[r2SCAN+rVV10] C12H12ClCuN4O4S4 (P-1): average partial charge on copper by Bader partitioning = 0.95 e, average partial charge on carbon by Bader partitioning = 0.26 e, average partial charge on oxygen by Bader partitioning = -1.05 e, average partial charge on nitrogen by Bader partitioning = -1.34 e, average partial charge on hydrogen by Bader partitioning = 0.09 e, average partial charge on sulfur by Bader partitioning = 0.28 e
[r2SCAN] EuFe2P2 (I4/mmm): average partial charge on europium by Bader partitioning = 1.41 e, average partial charge on iron by Bader partitioning = 0.43 e, average partial charge on phosphorus by Bader partitioning = -1.14 e